First-principles data

r²SCAN+rVV10 gives C8H12Cl2O4 (P21/c) an energy spacing of the two uppermost valence bands of 0.00 eV. r²SCAN predicts that α-PbGe4O9 has an energy spacing of the two uppermost valence bands of 0.00 eV. r²SCAN predicts that BaAlF5 (C2/c, no. 15) has an energy spacing of the two uppermost valence bands of 0.00 eV. r²SCAN+rVV10 gives Fr2TlYCl6 (Fm-3m, no. 225) an energy spacing of the two uppermost valence bands of 1.21 eV. r²SCAN+rVV10 predicts that Ba3PtS2 (Immm, no. 71) has an energy spacing of the two uppermost valence bands of 0.15 eV. r²SCAN+rVV10 predicts that Ba4As2S (I-42d, no. 122) has an energy spacing of the two uppermost valence bands of 0.00 eV. r²SCAN+rVV10 predicts that La3AsSe6 (Cmc21, no. 36) has an energy spacing of the two uppermost valence bands of 0.22 eV. r²SCAN gives BaZn2(AsO4)2 (P21/c, no. 14) an energy spacing of the two uppermost valence bands of 0.00 eV. r²SCAN+rVV10 predicts that C10H10N4O6Zn (P21/c) has an energy spacing of the two uppermost valence bands of 0.00 eV. r²SCAN gives LaGaOS2 (Pca21) an energy spacing of the two uppermost valence bands of 0.00 eV. r²SCAN+rVV10 gives C9H19NO7 (P1) an energy spacing of the two uppermost valence bands of 0.08 eV. r²SCAN+rVV10 gives Ra2CuO2Cl (R-3m) an energy spacing of the two uppermost valence bands of 0.00 eV. r²SCAN+rVV10 predicts that La3AsTe6 (Cmc21, no. 36) has an energy spacing of the two uppermost valence bands of 0.00 eV. r²SCAN predicts that cubic Na3PSe4 (I-43m, no. 217) has an energy spacing of the two uppermost valence bands of 0.00 eV. r²SCAN+rVV10 gives C18H12Cl4 (P21/c, no. 14) an energy spacing of the two uppermost valence bands of 0.00 eV. r²SCAN gives AlNbO4 (I41md, no. 109) an energy spacing of the two uppermost valence bands of 0.68 eV. r²SCAN+rVV10 predicts that KCaBiBr6 (P-31c, no. 163) has an energy spacing of the two uppermost valence bands of 0.00 eV. r²SCAN gives AgScSe2 (P212121, no. 19) an energy spacing of the two uppermost valence bands of 0.23 eV. r²SCAN predicts that NaCa2AcO4 (I4/mmm, no. 139) has an energy spacing of the two uppermost valence bands of 0.00 eV. r²SCAN+rVV10 predicts that SrAg2SeS (I4cm, no. 108) has an energy spacing of the two uppermost valence bands of 0.00 eV. r²SCAN+rVV10 predicts that KCaCuCl4 (P21/m, no. 11) has an energy spacing of the two uppermost valence bands of 0.03 eV. r²SCAN gives AuNb(PO4)2 (C2/m, no. 12) an energy spacing of the two uppermost valence bands of 0.00 eV. r²SCAN predicts that RaSrTa2O7 (Immm, no. 71) has an energy spacing of the two uppermost valence bands of 0.01 eV. r²SCAN gives In3AsO7 (C2221, no. 20) an energy spacing of the two uppermost valence bands of 0.16 eV. r²SCAN gives NaSbTeO6 (P-31c, no. 163) an energy spacing of the two uppermost valence bands of 0.00 eV. r²SCAN gives LiSnF3 (R3m, no. 160) an energy spacing of the two uppermost valence bands of 2.52 eV. r²SCAN+rVV10 gives Fr2PtH2 (I4/mmm) an energy spacing of the two uppermost valence bands of 0.16 eV. r²SCAN+rVV10 predicts that CuGaI2Br2 (C2, no. 5) has an energy spacing of the two uppermost valence bands of 0.00 eV. r²SCAN gives Li2HP3O9 (P1, no. 1) an energy spacing of the two uppermost valence bands of 0.01 eV. r²SCAN predicts that CaBi6O4(PO4)4 (P-1, no. 2) has an energy spacing of the two uppermost valence bands of 0.01 eV. r²SCAN+rVV10 gives C16H12N2O2 (P21/c) an energy spacing of the two uppermost valence bands of 0.00 eV. r²SCAN+rVV10 predicts that K3Na2AuP2 (P63/mmc, no. 194) has an energy spacing of the two uppermost valence bands of 0.00 eV.